Computed values

At the r2SCAN+rVV10 level, the TiN(001)/AlPO4(10−12) (berlinite type) interface shows an interfacial distance of 2.18 Å. According to r2SCAN, the crystalline Hf3TiC4/a-ZrO2 interface, with 7 O/nm² at the interface (remark: a learned potential made the glass; this method failed its lab check) has an effective workfunction Φ_eff of 3.542 eV. According to r2SCAN+rVV10, the Pt(001)/Ta3N5(011) (pseudobrookite type) interface has an interfacial distance of 1.10 Å. According to r2SCAN with HSE06 band edges, a BaSi/4H-SiC(0001) Schottky junction (remark: this method failed its lab check) has an electron injection barrier of 0.97 eV and a hole injection barrier of 2.17 eV. At the r2SCAN+rVV10 with HSE06 band edges level, Ru(0001) on GaN(11−20) (wurtzite structure) shows an electron injection barrier of 1.25 eV. Measurements on Ru on GaN find a Schottky barrier for electrons of 1.04 eV (n-type, Pt/Ru bilayer contact, C-V). According to r2SCAN+rVV10 with HSE06 band edges, chalcopyrite-type CuPN2(101)/chalcopyrite CuAlTe2(001) has a valence-band offset (CuPN2 minus CuAlTe2) of -0.95 eV and a conduction-band offset (CuPN2 minus CuAlTe2) of 0.22 eV. At the r2SCAN+rVV10 level, tetragonal CuAlSe2(110) covered by tetragonal ZnGeAs2(110) shows a work of separation of 1.37 J/m^2, a d_min across the interface of 2.33 Å and an interfacial dipole of -0.02 eV. According to r2SCAN+rVV10, Pnma BaH2(001) on Fm-3m MgO(100) has a work of separation of 0.47 J/m^2, a minimum atom–atom distance between film and substrate of 2.16 Å and an interfacial dipole of -0.56 eV. According to r2SCAN+rVV10, the As(01-12)/monolayer GaS junction has an unrelaxed work of separation W_sep of 0.274 J/m^2, an interlayer distance of 3.38 Å, a work function Φ of the contact of 4.507 eV and a vacuum-level shift ΔE_vac upon sheet adsorption of -0.058 eV. According to r2SCAN+rVV10 with HSE06 band edges, cubic YPt3(100)/trigonal CaCd2P2(10-11) (remark: this method failed a lab check: a barrier's change between two metals on one substrate) has an electron injection barrier of 0.88 eV and a hole injection barrier of 0.74 eV. According to r2SCAN+rVV10, X1-La2SiO5(010) covered by orthorhombic GeS(100) has a work of separation of 0.64 J/m^2, a minimum atom–atom distance between film and substrate of 1.91 Å and an interfacial dipole of 0.54 eV. At the dielectric-dependent PBE0 level, an a-Ti0.6B0.4O1.31N0.33/GaN stack (remark: a learned potential made the glass) shows a calculated electronic band gap of the insulating layer of 4.324 eV. At the r2SCAN+rVV10 level, Cmcm CaTi2O4(001) on P63/m Ca5P3O12F(10-11) (remark: this method failed a lab check: work of separation) shows a work of separation of 1.02 J/m^2. According to r2SCAN+rVV10, orthorhombic AlGaN2(100) [wurtzite (11-20)] covered by tetragonal Mo2B(101) (remark: this method failed a lab check: work of separation) has a work of separation of 2.77 J/m^2. According to dielectric-dependent PBE0, an a-Mg0.7Ga0.3O1.15/3C-SiC stack (remark: a learned potential made the glass; this method failed its lab check) has a calculated electronic band gap of the insulating layer of 5.344 eV. At the r2SCAN level, a ZrRu2/AlGaN2(0001) Schottky junction shows an interfacial energy σ of 1.14 J/m^2.